DFT results

- W2MoSiC4 (P3m1), ordered P3m1 structure with 10% unlike-atom pairs: r²SCAN atomic volume 12.0 Å3/atom